Computed values

Calculations on platinum replacing aluminum in wurtzite AlN (space group P6_3mc, No. 186) with DD-RSH-CAM yield a nearest-neighbour distance dNN of Pt (neighbour: N), charge 0 of 2.08 Å, a Pt displacement from the ideal lattice site, charge state 0 of 0.02 Å, a nearest-neighbour distance dNN of Pt (neighbour: N), charge -1 of 2.12 Å, a Pt displacement from the ideal lattice site, charge state -1 of 0.13 Å, a nearest-neighbour distance dNN of Pt (neighbour: N), charge -2 of 2.07 Å and a Pt displacement from the ideal lattice site, charge state -2 of 0.42 Å.